Computed values

amorphous Si3N4 (NH2: 4.3 nm⁻², NH: 4.3 nm⁻²), surface Si atom (bonded to 3 N, and to Br of the adsorbate; 1.3 Å below the adsorbate-free surface's top heavy atom) beside reacted HfBr4 (split into Br3Hf (on N) and Br (on Si)), coverage 0.86 per nm²; PBEsol ΔSCF on r²SCAN+rVV10 geometries (remark: its lab check passed, but had no case like this; one small patch, and a learned potential made the glass; the surface is metastable, as it has a lower form; other products may be lower); core-level Si 2p3/2 binding energy (from the vacuum level of the adsorbate-free surface, calibrated to one measured line): 105.66 eV; core-level Si 2p3/2 binding-energy shift (relative to the substrate's own line): 0.56 eV
clean (110)-oriented RuAl surface, Si atom (in C2H6Si; bonded to 2 C, and to 2 Ru of the surface) of reacted SiHMe3 (split into C2H6Si (on Ru), H (on Ru) and CH3 (on Ru)), coverage 1.00 per nm²; PBEsol ΔSCF on r²SCAN+rVV10 geometries (remark: its lab check passed, but had no case like this; other products may be lower); core-level Si 2p3/2 binding energy (from the Fermi level, calibrated to one measured line): 99.46 eV
bare NiSi(010), in the setting Pnma, whose b is the shortest axis, surface Si atom (bonded to H, 4 Ni and Si; 0.1 Å above the adsorbate-free surface's top heavy atom; one of 2 alike) beside reacted Si2H6 (split into H4Si2 (on Ni) and 2 × H (on Si)), coverage 0.89 per nm²; r²SCAN ΔSCF on r²SCAN+rVV10 geometries (remark: its lab check passed, but had no case like this; the thin slab distorts; the surface is metastable, as it has a lower form; other products may be lower); core-level Si 2p3/2 binding energy (from the Fermi level, calibrated to one measured line): 99.19 eV; core-level Si 2p3/2 binding-energy shift (relative to the substrate's own line): -0.38 eV; initial-state part of the Si 2p3/2 shift (relative to the substrate's own line): -0.46 eV; final-state (screening) part of the Si 2p3/2 shift (relative to the substrate's own line): 0.08 eV
bare C54-TiSi2(001), surface Si atom (bonded to Si and 4 Ti, and to Si of the adsorbate; 0.2 Å above the adsorbate-free surface's top heavy atom) beside reacted SiMe3Cl (split into C3H9Si (on Si and Ti) and Cl (on Ti)), coverage 0.64 per nm²; PBEsol ΔSCF on r²SCAN+rVV10 geometries (remark: its lab check passed, but had no case like this; the thin slab distorts; the surface is metastable, as it has a lower form; other products may be lower); core-level Si 2p3/2 binding energy (from the Fermi level, calibrated to one measured line): 99.34 eV; core-level Si 2p3/2 binding-energy shift (relative to the substrate's own line): 0.18 eV
bare CoSi2(111), ending in a Si-Co-Si trilayer, surface Si atom (bonded to 3 Co, and to O of the adsorbate; level with the adsorbate-free surface's top heavy atom) beside intact adsorbed NO, coverage 0.91 per nm²; RPBE ΔSCF on r²SCAN+rVV10 geometries (remark: its lab check passed, but had no case like this); core-level Si 2p3/2 binding energy (from the Fermi level, calibrated to one measured line): 99.56 eV; core-level Si 2p3/2 binding-energy shift (relative to the substrate's own line): 0.06 eV
α-cristobalite SiO2(101) with 2.4 OSiMe3 and 2.4 OH per nm², surface Si atom (bonded to O and 2 C, and to N of the adsorbate; 1.2 Å below the adsorbate-free surface's top heavy atom) beside reacted Sn(NMe2)4 (split into C4H12N2Sn (with no bond to the surface), C2H6N (on Si) and C3H9N (with CH3 from the slab, with no bond to the surface)), coverage 0.61 per nm²; HSE06 ΔSCF on r²SCAN+rVV10 geometries (remark: its lab check passed, but had no case like this; one of several forms of this termination; other products may be lower); core-level Si 2p3/2 binding energy (from the vacuum level of the adsorbate-free surface, calibrated to one measured line): 105.71 eV; core-level Si 2p3/2 binding-energy shift (relative to the substrate's own line): -2.16 eV
Si(100)-p(2×2) (clean, buckled dimers), surface Si atom (bonded to 3 Si, and to B of the adsorbate; 0.1 Å below the adsorbate-free surface's top heavy atom) beside intact adsorbed BMe3, coverage 0.85 per nm²; r²SCAN ΔSCF on r²SCAN+rVV10 geometries (remark: its lab check passed, but had no case like this; at best metastable, as a reacted form is lower); core-level Si 2p3/2 binding energy (from the vacuum level of the adsorbate-free surface, calibrated to one measured line): 103.79 eV; core-level Si 2p3/2 binding-energy shift (relative to the substrate's own line): -0.45 eV; initial-state part of the Si 2p3/2 shift (relative to the substrate's own line): -0.48 eV; final-state (screening) part of the Si 2p3/2 shift (relative to the substrate's own line): 0.03 eV
adsorbate-free Rh (111) facet, Si atom (bonded to N and 3 C) of intact adsorbed SiMe3(NMe2), coverage 1.01 per nm²; r²SCAN ΔSCF on r²SCAN+rVV10 geometries (remark: its lab check passed, but had no case like this; the hole is probably overscreened in this small cell); core-level Si 2p3/2 binding energy (from the Fermi level, calibrated to one measured line): 101.03 eV
adsorbate-free Co (0001) facet, Si atom (in H4Si2; bonded to 2 H and Si, and to 3 Co of the surface; one of 2 alike) of reacted Si2H6 (split into H4Si2 (on Co) and 2 × H (on Co)), coverage 1.19 per nm²; RPBE ΔSCF on r²SCAN+rVV10 geometries (remark: its lab check passed, but had no case like this; other products may be lower); core-level Si 2p3/2 binding energy (from the Fermi level, calibrated to one measured line): 99.43 eV
Si0.5Ge0.5(100)-(2×1) with the dangling bond of every dimer atom saturated by one H, surface Si atom (bonded to 2 Si and Ge, and to O of the adsorbate; 1.3 Å below the adsorbate-free surface's top heavy atom) beside adsorbed atomic O, coverage 0.82 per nm²; PBEsol ΔSCF on r²SCAN+rVV10 geometries (remark: one random arrangement of the alloy; a bond of the surface opens); core-level Si 2p3/2 binding energy (from the vacuum level of the adsorbate-free surface, calibrated to one measured line): 104.83 eV; core-level Si 2p3/2 binding-energy shift (relative to the substrate's own line): 0.75 eV
adsorbate-free Cu (111) facet, Si atom (bonded to 3 H and Cl, and to 2 Cu of the surface) of intact adsorbed SiH3Cl, coverage 1.14 per nm²; r²SCAN ΔSCF on r²SCAN+rVV10 geometries (remark: its lab check passed, but had no case like this; at best metastable, as a reacted form is lower); core-level Si 2p3/2 binding energy (from the Fermi level, calibrated to one measured line): 100.80 eV
Si-face 4H-SiC(0001) with 1 ML of H in on-top sites, surface Si atom (bonded to 3 C, and to O of the adsorbate; level with the adsorbate-free surface's top heavy atom) beside reacted N2O (split into N2 (with no bond to the surface) and OH (with H from the slab, on Si)), coverage 1.02 per nm²; HSE06 ΔSCF on r²SCAN+rVV10 geometries (remark: other products may be lower); core-level Si 2p3/2 binding energy (from the vacuum level of the adsorbate-free surface, calibrated to one measured line): 106.00 eV; core-level Si 2p3/2 binding-energy shift (relative to the substrate's own line): 0.36 eV
gaseous silicon tetrabromide (SiBr4), Si atom (bonded to 4 Br), isolated molecule; r²SCAN ΔSCF on r²SCAN+rVV10 geometries; core-level Si 2p3/2 binding energy (from the vacuum level, calibrated to one measured line): 109.65 eV; core-level Si 2p3/2 binding-energy shift (relative to Si bonded to 4 H in gaseous SiH4): 2.55 eV; initial-state part of the Si 2p3/2 shift (relative to Si bonded to 4 H in gaseous SiH4): 3.71 eV; final-state (screening) part of the Si 2p3/2 shift (relative to Si bonded to 4 H in gaseous SiH4): -1.16 eV
non-crystalline InGaZnO4 carrying 6.9 OH per nm² of surface, Si atom (bonded to H and 3 N, and to O of the surface) of intact adsorbed SiH(NMe2)3, coverage 0.86 per nm²; PBEsol ΔSCF on r²SCAN+rVV10 geometries (remark: its lab check passed, but had no case like this; one small patch, and a learned potential made the glass; the surface is metastable, as it has a lower form; at best metastable, as a reacted form is lower); core-level Si 2p3/2 binding energy (from the vacuum level of the adsorbate-free surface, calibrated to one measured line): 105.88 eV
adsorbate-free Mo (110) facet, Si atom (bonded to H, and to 3 Mo of the surface) of intact adsorbed Si2H6, coverage 0.89 per nm²; r²SCAN ΔSCF on r²SCAN+rVV10 geometries (remark: its lab check passed, but had no case like this; partly dissociated, with a bond stretched by over 18%; at best metastable, as a reacted form is lower); core-level Si 2p3/2 binding energy (from the Fermi level, calibrated to one measured line): 99.89 eV
adsorbate-free cubic-phase TaN(100) with structural distortion, Si atom (in H4NSi2; bonded to 3 H and N) of reacted trisilylamine (split into SiH2 (on N and Ta), 3 × H (on Ta) and H4NSi2 (on N and Ta)), coverage 0.65 per nm²; RPBE ΔSCF on r²SCAN+rVV10 geometries (remark: its lab check passed, but had no case like this; the thin slab distorts; the surface is metastable, as it has a lower form; the slab is probably too thin, so it may be 0.4 eV off; other products may be lower); core-level Si 2p3/2 binding energy (from the Fermi level, calibrated to one measured line): 101.35 eV
amorphous Al2O3 with 7.2 OH per nm², Si atom (bonded to N and 3 C) of intact adsorbed SiMe3(NMe2), coverage 0.90 per nm²; r²SCAN ΔSCF on r²SCAN+rVV10 geometries (remark: its lab check passed, but had no case like this; one small patch, and a learned potential made the glass; the surface is metastable, as it has a lower form); core-level Si 2p3/2 binding energy (from the vacuum level of the adsorbate-free surface, calibrated to one measured line): 106.32 eV
p(2×2)-O/Ir(111) (0.25 ML, fcc hollow), Si atom (bonded to N and 3 C; one of 2 alike) of intact adsorbed SiMe3(NHSiMe3), coverage 0.98 per nm²; RPBE ΔSCF on r²SCAN+rVV10 geometries (remark: its lab check passed, but had no case like this); core-level Si 2p3/2 binding energy (from the Fermi level, calibrated to one measured line): 99.84 eV